{"formula": "wurtzite AlN(0001) capacitor with short-circuited Pt(111) electrodes", "case": "8 cation planes thick, fcc Pt strained to fit the film, abrupt single-domain model, with 1/3 N removed for each outermost cation at its top interface, polarized toward the top interface", "xc": "r²SCAN+rVV10", "remark": "not checked against measurements; an electrode reconstructed; an electrode reconstructed in the reference capacitor; includes any change in the interface's reconstruction", "energy change from the stoichiometric interface (relative to N2 at 0 K, uncorrected) [eV per N removed]": 3.10}